Simulation summary

| Formula | Space group | Theory | Result |
|---|---|---|---|
| V2AlSb3 | P-4m2 | r2SCAN meta-GGA | avg. Bader vol. (V) 12.5 Å^3; avg. Bader vol. (Al) 10.2 Å^3; avg. Bader vol. (Sb) 25.8 Å^3 |
| Mg3Pt5 | Cmmm | r2SCAN meta-GGA | avg. Bader vol. (Mg) 5.1 Å^3; avg. Bader vol. (Pt) 21.5 Å^3 |
| Cu2AlGeS4 | I-42m | r2SCAN meta-GGA | avg. Bader vol. (Cu) 13.8 Å^3; avg. Bader vol. (Al) 5.4 Å^3; avg. Bader vol. (Ge) 17.4 Å^3; avg. Bader vol. (S) 26.0 Å^3 |
| Nb3Ru | Cmcm | r2SCAN meta-GGA | avg. Bader vol. (Nb) 15.6 Å^3; avg. Bader vol. (Ru) 20.1 Å^3 |
| TbBi | Fm-3m | r2SCAN+rVV10 | avg. Bader vol. (Tb) 19.3 Å^3; avg. Bader vol. (Bi) 43.0 Å^3 |
| C14H14Br4Hg2S2 | C2/c | r2SCAN+rVV10 | avg. Bader vol. (Hg) 23.6 Å^3; avg. Bader vol. (C) 10.9 Å^3; avg. Bader vol. (H) 6.2 Å^3; avg. Bader vol. (S) 22.7 Å^3; avg. Bader vol. (Br) 36.1 Å^3 |
| MgAu5Al | P4/mmm | r2SCAN meta-GGA | avg. Bader vol. (Mg) 5.7 Å^3; avg. Bader vol. (Au) 22.7 Å^3; avg. Bader vol. (Al) 5.3 Å^3 |
| Pd2RhSn | I-4m2 | r2SCAN meta-GGA | avg. Bader vol. (Pd) 15.7 Å^3; avg. Bader vol. (Rh) 16.4 Å^3; avg. Bader vol. (Sn) 15.3 Å^3 |
| Ba3InCl3F6 | P63/m | r2SCAN meta-GGA | avg. Bader vol. (Ba) 23.9 Å^3; avg. Bader vol. (In) 11.4 Å^3; avg. Bader vol. (Cl) 31.5 Å^3; avg. Bader vol. (F) 14.0 Å^3 |
| Hf2Cr3Si | P63/mmc | r2SCAN meta-GGA | avg. Bader vol. (Hf) 14.4 Å^3; avg. Bader vol. (Cr) 14.3 Å^3; avg. Bader vol. (Si) 18.4 Å^3 |
| YSe3O9 | Cc | r2SCAN meta-GGA | avg. Bader vol. (Y) 13.0 Å^3; avg. Bader vol. (Se) 12.6 Å^3; avg. Bader vol. (O) 17.9 Å^3 |
| C16H22N8NiO10 | P-1 | r2SCAN+rVV10 | avg. Bader vol. (Ni) 8.8 Å^3; avg. Bader vol. (C) 9.7 Å^3; avg. Bader vol. (O) 16.8 Å^3; avg. Bader vol. (N) 12.3 Å^3; avg. Bader vol. (H) 3.5 Å^3 |
| Mg2PdAl3 | R-3m | r2SCAN meta-GGA | avg. Bader vol. (Mg) 6.5 Å^3; avg. Bader vol. (Pd) 32.2 Å^3; avg. Bader vol. (Al) 19.3 Å^3 |
| Ac2BiIrO8 | P-1 | r2SCAN meta-GGA | avg. Bader vol. (Bi) 14.2 Å^3; avg. Bader vol. (Ac) 22.3 Å^3; avg. Bader vol. (Ir) 11.1 Å^3; avg. Bader vol. (O) 15.5 Å^3 |
| C5H7Cl2NO2 | P21/c | r2SCAN+rVV10 | avg. Bader vol. (C) 9.6 Å^3; avg. Bader vol. (H) 3.6 Å^3; avg. Bader vol. (O) 18.0 Å^3; avg. Bader vol. (N) 12.7 Å^3; avg. Bader vol. (Cl) 31.1 Å^3 |
| V6MnGa | Pm-3 | r2SCAN meta-GGA | avg. Bader vol. (V) 12.1 Å^3; avg. Bader vol. (Mn) 15.9 Å^3; avg. Bader vol. (Ga) 17.1 Å^3 |
| Na3Bi2ScSe6 | C2/m | r2SCAN+rVV10 | avg. Bader vol. (Na) 9.6 Å^3; avg. Bader vol. (Bi) 23.0 Å^3; avg. Bader vol. (Sc) 11.1 Å^3; avg. Bader vol. (Se) 36.0 Å^3 |
| Nb3AlN | Cmcm | r2SCAN meta-GGA | avg. Bader vol. (Nb) 16.0 Å^3; avg. Bader vol. (Al) 15.3 Å^3; avg. Bader vol. (N) 10.2 Å^3 |
| TiFe2B4 | Immm | r2SCAN meta-GGA | avg. Bader vol. (Ti) 7.8 Å^3; avg. Bader vol. (Fe) 9.4 Å^3; avg. Bader vol. (B) 8.0 Å^3 |
| Y2CoRuO6 | P21/c | r2SCAN+U | avg. Bader vol. (Y) 11.9 Å^3; avg. Bader vol. (Co) 8.6 Å^3; avg. Bader vol. (Ru) 10.5 Å^3; avg. Bader vol. (O) 11.9 Å^3 |
| MnRuSi2 | P4/mmm | r2SCAN meta-GGA | avg. Bader vol. (Mn) 10.5 Å^3; avg. Bader vol. (Ru) 15.0 Å^3; avg. Bader vol. (Si) 10.2 Å^3 |
| Ca3Au2Zn3 | Cmcm | r2SCAN meta-GGA | avg. Bader vol. (Ca) 15.0 Å^3; avg. Bader vol. (Au) 31.7 Å^3; avg. Bader vol. (Zn) 23.8 Å^3 |
| Ti3Ni2Zn3 | P-62m | r2SCAN meta-GGA | avg. Bader vol. (Ti) 10.4 Å^3; avg. Bader vol. (Ni) 16.3 Å^3; avg. Bader vol. (Zn) 16.8 Å^3 |
| Mn12P5 | I4/m | r2SCAN meta-GGA | avg. Bader vol. (Mn) 10.8 Å^3; avg. Bader vol. (P) 16.0 Å^3 |
| Ca2Au9Zn3 | C222 | r2SCAN meta-GGA | avg. Bader vol. (Ca) 12.9 Å^3; avg. Bader vol. (Au) 21.9 Å^3; avg. Bader vol. (Zn) 12.4 Å^3 |
| UO(P2O7) | C2/m | r2SCAN+rVV10 | avg. Bader vol. (U) 14.7 Å^3; avg. Bader vol. (P) 2.9 Å^3; avg. Bader vol. (O) 16.3 Å^3 |
| Fr2NaBi | P63/mmc | r2SCAN+rVV10 | avg. Bader vol. (Fr) 50.1 Å^3; avg. Bader vol. (Na) 14.8 Å^3; avg. Bader vol. (Bi) 76.5 Å^3 |
| La3ON2 | Immm | r2SCAN meta-GGA | avg. Bader vol. (La) 20.3 Å^3; avg. Bader vol. (O) 14.5 Å^3; avg. Bader vol. (N) 16.5 Å^3 |
| MgGa2Bi | P4/mmm | r2SCAN meta-GGA | avg. Bader vol. (Mg) 7.7 Å^3; avg. Bader vol. (Ga) 23.5 Å^3; avg. Bader vol. (Bi) 36.3 Å^3 |
| Sm3Co2Ge4 | C2/m | r2SCAN meta-GGA | avg. Bader vol. (Sm) 18.9 Å^3; avg. Bader vol. (Co) 14.8 Å^3; avg. Bader vol. (Ge) 22.7 Å^3 |
| Sc5Co4Ag | P4/mmm | r2SCAN meta-GGA | avg. Bader vol. (Sc) 11.1 Å^3; avg. Bader vol. (Co) 20.8 Å^3; avg. Bader vol. (Ag) 25.6 Å^3 |
| Rb4Be3O5 | C2/c | r2SCAN meta-GGA | avg. Bader vol. (Rb) 24.6 Å^3; avg. Bader vol. (Be) 1.6 Å^3; avg. Bader vol. (O) 18.6 Å^3 |